Ag5 Al4 [I4/mmm] by EAM (force field) -> second-order elastic constant C44 39.51 GPa, Poisson's ratio (Voigt–Reuss–Hill average) 0.373, longitudinal acoustic velocity (polycrystalline average) 4.531 km/s, transverse acoustic velocity v_T in polycrystalline form 2.038 km/s, elastic-constant Debye temperature T_D 267.5 K
Ag1 Ca2 P2 Pd1 [Amm2] by EV93 -> average DOS within approximately ±0.4 eV of the Fermi level 0.283 states/eV per atom
Nb3 Se8 Ta1 [Imm2] by r2SCAN+D3(BJ) -> atomic volume 22.3 Å3/atom
1T-NbS2, Br_S, 1 in 18 by HSE06+D3(BJ) -> ΔE_sub -0.67 eV
C2 Ge2 Si3 Sn1 [P3m1], neutral V_Si (site 6 of 6), 48-atom cell, from the pure elements by mBEEF (remark: doubtful: it includes the strain energy of another functional's geometry) -> ΔE_f 2.17 eV
Sr4TaSbN2O6 [Amm2] by MACE-MPA-0 (machine-learned potential) -> formation energy from the elements -2.29 eV per atom
Cu2 Sb1 Te3 [Cc] by SOGGA11 -> average DOS within approximately ±0.4 eV of the Fermi level 0.484 states/eV per atom
Al2 Co8 Mo1 Nb1 [P3m1], neutral Mo_Al (next to 3 Al, 12 Co and 1 Mo), 36-atom cell by r2SCAN+rVV10 (remark: doubtful) -> total magnetic moment per cell 41.84 μ_B